DFT results

- rhombohedral AsB₅PSb₃ (R3m, #160), ε_biax = -0.75% in the (101̄0) plane: CHGNet 0.3.0 (machine-learned potential) (remark: without LO-TO splitting) highest phonon wavenumber at q = 0 (without LO–TO splitting) 774 cm⁻¹
- Sr2AuN (R-3m): DFT-PBEsol (remark: without LO-TO splitting) highest phonon wavenumber at q = 0 (without LO–TO splitting) 365 cm⁻¹
- famatinite As₄Ga₃In, at 6 GPa: DFT-r2SCAN (remark: without LO-TO splitting) highest phonon wavenumber at q = 0 (without LO–TO splitting) 296 cm⁻¹
- monoclinic Al₂GaN₄Y (Cm, #8): PET-OMAD-S (machine-learned potential) (remark: without LO-TO splitting) highest phonon wavenumber at q = 0 (without LO–TO splitting) 722 cm⁻¹
- hexagonal AuFeP₂Sr₂ (P6̄m2, #187): DFT-PBEsol (remark: not the ground state; without LO-TO splitting) highest phonon wavenumber at q = 0 (without LO–TO splitting) 310 cm⁻¹
- rhombohedral As₅Ga₄In (R3m, #160): GFN1-xTB (tight binding) (remark: without LO-TO splitting) highest phonon wavenumber at q = 0 (without LO–TO splitting) 256 cm⁻¹
- orthorhombic Al₂InMg₃Y₆ (Immm, #71), +4.5% [010]/[001] shear strain: PET-OMAD-S (machine-learned potential) (remark: without LO-TO splitting) highest phonon wavenumber at q = 0 (without LO–TO splitting) 251 cm⁻¹
- tetragonal N₃YZr₂ (I4/mmm, #139), (001) in-plane biaxial strain of +1%, no out-of-plane cell relaxation: SevenNet-0 (machine-learned potential) (remark: without LO-TO splitting) highest phonon wavenumber at q = 0 (without LO–TO splitting) 462 cm⁻¹